Calculated properties

DFT (PBEsol) run on Pt2Pd8Sn intermetallic [P-1], neutral vacant Pt site (VPt), 33-atom cell, from the pure elements finished: defect formation energy = 1.6 eV
DD-r²SCANH run on CdI3 [C2], neutral Cd vacancy, 32-atom cell finished: calculated widest gap near the Fermi level = 2.276 eV, calculated gap between filled and empty levels = 2.276 eV